DFT results

compound, space group, method, remark, result
KBa2P5O15, Pc, r2SCAN, -, electron effective mass for density of states calculations 0.53 m_e; 300 K effective density of conduction-band states NC 9.8e+18 cm⁻³; energy difference between the first and second conduction bands 0.92 eV; effective hole mass 31 m_e; density-of-states mass md* for holes 13 m_e; effective valence band density of states (300 K) 1.1e+21 cm⁻³
BiIn2Zn, P4/mmm, r2SCAN+rVV10, -, magnitude of e²qQ/h at the Bi site 220 MHz; max. NQR freq. (Bi) 36.7 MHz
NbCr2Ba4S9, P321, HSE06, -, computed VBM–CBM gap 1.35 eV
Ta2Ca2O6F, Fd-3m, r2SCAN, -, "unsigned on-site spin magnetic moment (Ta, w/ SOC) 0.16 Bohr magnetons; total ms (with SOC) 0.94 μB per formula unit"
Cu2RhZr, I4/mmm, r2SCAN, -, free-carrier plasma energy without interband screening 4.74 eV; lowest of the three principal unscreened plasma energies 3.82 eV; position of the lowest plasmon resonance 15.12 eV; solar absorptance αs (opaque) 48 %; daylight transmittance of a 10 nm film 16 %; hyperbolic bandwidth 0.00 eV
Tl2Rb2Se3, C2/m, r2SCAN+rVV10, -, minimum Tl–Se interatomic distance 2.76 angstrom; minimum Rb–Se interatomic distance 3.40 angstrom
PtRhRu, Pmmn, r2SCAN, -, real part of the dielectric function at 633 nm -34; Im(ε) at 633 nm 37
NiBiLaBaO6, P1, r2SCAN+U, -, effective mass mn* for electrons 17° away from [101] 0.38 m_e; effective mass of electrons at an angle of 15° to the crystallographic b axis 0.55 m_e; effective mass mn* for electrons 15° away from [10−1] 0.59 m_e
SnInSr2N, P2_1/m, r2SCAN+rVV10, -, imaginary dielectric function ε2 (interband only) at 3 eV 11; imaginary dielectric function ε2 (interband only) at 5 eV 5.0
AlNi7Si2, I4/mmm, r2SCAN, -, minimum Ni–Si interatomic distance 2.24 angstrom; minimum Ni–Al interatomic distance 2.49 angstrom; shortest Ni–Ni bond length 2.49 angstrom
IrRh4Y2B4, Fmmm, r2SCAN, -, computed band gap with SOC 0.00 eV
La2GeAs, Cmcm, r2SCAN+rVV10, -, magnitude of e²qQ/h at the As site 12.3 MHz; max. NQR freq. (As) 6.18 MHz
La4AsP2N, Cmcm, r2SCAN+rVV10, -, E(VB) − E(VB−1) 0.11 eV
AlCuAc2O6, P4/mmm, r2SCAN, -, energy above the convex hull 17 meV/atom; E_coh 6.08 eV atom⁻¹; volumetric mass density 9.03 g/cm^3; formation energy per atom including spin-orbit coupling -2.915 eV atom⁻¹
CsCdCmTe3, Cmcm, r2SCAN+rVV10, -, maximum integrated spin magnetization within an atomic sphere 6.84 Bohr magnetons; energy difference E_non-AM − EAM between the most stable non-altermagnetic and altermagnetic orders -3.6 meV per magnetic atom
Ga8Rh3Ho3, Immm, r2SCAN, -, Ho 5d contribution to N(EF) in states per eV per Ho atom 0.58; Rh 4d contribution to N(EF) in states per eV per Rh atom 0.69; Ga 4s contribution to N(EF) in states per eV per Ga atom 0.031; Ga 4p contribution to N(EF) in states per eV per Ga atom 0.34
CuTl3F6, R-3m, r2SCAN, -, magnetic moment 0.00 Bohr magnetons per atom
KRhTeO6, P312, HSE06, -, computed VBM–CBM gap 1.68 eV
AlZn6PtBa2, R-3m, r2SCAN, -, magnitude of e²qQ/h at the Zn site 25.0 MHz; max. NQR freq. (Zn) 7.49 MHz; principal EFG component Vzz at the Al site 0.99 ×10²¹ V/m²; Al quadrupolar asymmetry parameter ηQ 0.01; magnitude of e²qQ/h at the Al site 3.52 MHz; max. NQR freq. (Al) 1.06 MHz
Pt3Rh3Co2, Pmmm, r2SCAN, -, μ0M 0.70 T; spin polarisation P(EF) -19 %
VMo14Cr, P4/mmm, r2SCAN, -, V 3d contribution to N(EF) in states per eV per V atom 0.61; Mo 4d contribution to N(EF) in states per eV per Mo atom 0.38; Cr 3d contribution to N(EF) in states per eV per Cr atom 0.72
ZnHf4N3, P63/mmc, r2SCAN, -, dip position in the reflection spectrum 510 nm; reflectance at the dip 57 %
FeCoBiO5, Pbam, r2SCAN+U, -, minimum Fe–O interatomic distance 1.85 angstrom; minimum Co–O interatomic distance 1.88 angstrom; minimum Bi–O interatomic distance 2.24 angstrom
InCuCoZr, F-43m, r2SCAN, -, free-carrier plasma energy without interband screening 2.28 eV; position of the lowest plasmon resonance 14.13 eV; solar absorptance αs (opaque) 48 %; daylight transmittance of a 10 nm film 29 %; avg. Im ε_inter for λ from 800 to 2500 nm 37
InMgSr3, Cmcm, r2SCAN, -, resistivity–mean free path product along the worst axis 37.5 ×10⁻¹⁶ Ω m²
AgPbBr4, P21/c, r2SCAN+rVV10, -, real part of the dielectric function at 633 nm 2.4; Im(ε) at 633 nm 1.9
Ta3Ge, I-4, r2SCAN, -, average volume of tantalum atoms by Bader partitioning 16.9 Å3; average volume of germanium atoms by Bader partitioning 18.5 Å3
CoSrF6, R-3, r2SCAN+U, -, effective valence band density of states (300 K) 5.5e+20 cm⁻³; spacing between the uppermost valence band and the next one of like spin 0.04 eV; ΔE to VB top of opposite spin 0.41 eV
InAgNaCl6, P312, r2SCAN+rVV10, -, E_f -1.29 eV atom⁻¹
Ga9Cu2Sr3, Immm, r2SCAN, -, imaginary dielectric function ε2 (interband only) at 3 eV 15; imaginary dielectric function ε2 (interband only) at 5 eV 5.2
SrCaCu2, R3m, r2SCAN+rVV10, -, resistivity–mean free path product along the worst axis 19.0 ×10⁻¹⁶ Ω m²
CoMg3La, P2_1/m, r2SCAN, "metallic, and in good metals electrons carry most of the heat", Pugh ratio (K/G) 2.22; longitudinal speed of sound 4.06 km/s; S-wave velocity VS 2.16 km/s; average acoustic velocity 2.41 km/s; TD 254 K; minimum lattice thermal conductivity κ_min 0.59 W/(m K)